Computed values

Compound; System; Functional; Remark; Result
native-oxide model for ruthenium consisting of a disordered RuO₂ layer on Ru(0001) with 3.8 OH per square nanometre; reaction Ti(NMe2)4 → Ti(NMe2)3* + NMe2* (Ti(NMe2)4 = tetrakis(dimethylamido)titanium), 1.57 nm² cell; RPBE//r2SCAN+rVV10; "not checked against measurements; its electronic state is in doubt; one patch of a glass that a learned potential made; other bonds change too"; ΔE_rxn (separated reactants → adsorbed products, surface annealed) 0.93 eV
clean TiN (100) facet; "reaction MoCl5 → MoCl4* + Cl* at a full inhibitor layer of pentanenitrile (bound by BuCN → C5H8N* + ½ H2; 2.8 per nm²), less one molecule per cell,, 1.78 nm² cell"; r2SCAN+rVV10; "not checked against measurements; its electronic state is in doubt"; ΔEr for forming the adsorbed products from the non-interacting reactants -5.75 eV